First-principles data

Si₂CGe (space group P3m1), under 6 GPa / GFN1-xTB (tight binding) / electronic DOS in a window of about ±0.2 eV centered on the Fermi energy: 0.069 states/eV per atom
VSnS₄, ultrathin sheet / PBEsol / electronic DOS in a window of about ±0.2 eV centered on the Fermi energy: 0.420 states/eV per atom / spin polarisation in the vicinity of the Fermi level: 51.31 % / highest spin moment of any atom: 0.697 μ_B